DFT results

Formula  Space group  System  Theory  Remark  Result
rutile SnO2  P42/mnm  Na on Sn's site, charge -3, no free-carrier scattering, 1e20 defects/cm³  PBEsol (partly with r2SCAN force constants) + T-matrix and Boltzmann transport  the same calculation in r2SCAN missed its lab check on dopants that give free carriers; the defect's scattering is probably a little low; the change in the bonds probably reaches beyond the atoms calculated  mean phonon-defect scattering rate τ⁻¹ at a frequency of 1.5 THz 2.1 ns⁻¹; mean phonon-defect scattering rate τ⁻¹ at a frequency of 2 THz 7.1 ns⁻¹; mean phonon-defect scattering rate τ⁻¹ at a frequency of 3 THz 78 ns⁻¹; mean phonon-defect scattering rate τ⁻¹ at a frequency of 4 THz 130 ns⁻¹; mean phonon-defect scattering rate τ⁻¹ at a frequency of 6 THz 150 ns⁻¹; mean phonon-defect scattering rate τ⁻¹ at a frequency of 8 THz 110 ns⁻¹
zinc-blende InP  F-43m  P-site Bi (Bi_{P}), neutral charge state, defect density 1×10²⁰ cm⁻³  HSE06 (partly with r2SCAN force constants) + T-matrix and Boltzmann transport  the same calculation in r2SCAN missed its lab check  mean phonon-defect scattering rate τ⁻¹ at a frequency of 0.5 THz 0.15 ns⁻¹; mean phonon-defect scattering rate τ⁻¹ at a frequency of 1 THz 9.8 ns⁻¹; mean phonon-defect scattering rate τ⁻¹ at a frequency of 1.5 THz 90 ns⁻¹; mean phonon-defect scattering rate τ⁻¹ at a frequency of 2 THz 46 ns⁻¹; mean phonon-defect scattering rate τ⁻¹ at a frequency of 3 THz 41 ns⁻¹